crystal, symmetry, system, theory, remark, result
gaseous Zr(MeCp)(OMe), -, name: methoxo(methylcyclopentadienyl)zirconium, CCSD(T)//ωB97X-D3(BJ), not checked against measurements, vertical IE 5.73 eV; AIE 5.68 eV; electron affinity (vertical) 0.19 eV
Ga-Zn-O in the amorphous phase (Ga:Zn at. ratio 2:1), -, "O atom (bonded to 3 Ga; 3.51 Å from the defect) at an O vacancy (charge 0; the missing O was bonded to 2 Ga and 1 Zn; nearest metals Ga at 1.4 Å, Ga at 1.7 Å, Zn at 2.3 Å, Ga at 3.1 Å and Ga at 3.1 Å)", DFT (r2SCAN), not checked against measurements; a learned potential made the glass; with the core hole its sign may differ, "initial-state contribution to the O 1s binding energy shift from the average over O atoms in the defect-free film 0.62 eV; O 1s binding energy shift without final-state effects, relative to the same atom in the absence of the defect 0.04 eV"
a shorted capacitor of polar (Pca21) ZrO2 (001) between Ti-ended TiN(111) electrodes, -, "10 cation planes thick, rock-salt TiN strained to fit the film, abrupt single-domain model, polarization counted from cubic fluorite", TASK on r²SCAN+rVV10 geometries, "not checked against measurements; a band edge is near the Fermi level in r2SCAN+rVV10, so carriers may spill into the film", electric field across the film thickness (negative when opposing the polarisation) -4.2 MV/cm
cubic Y2O3, Ia-3, "Ni on Y's site, charge -2, spin 1/2, on the Y site with 6 O at a mean 2.28 Å, about C1 symmetry, nucleus: Y with 6 O at 2.22 to 2.33 Å, 3.24 Å from the atom with the most spin", PBEsol on HSE06 geometries, hardly checked against measurements for such a metal; the isotropic part lacks core polarization, isotropic part of the ⁸⁹Y hyperfine tensor 2.87 MHz; ⁸⁹Y uniaxial hyperfine constant (A∥ − a_iso)/2 0.09 MHz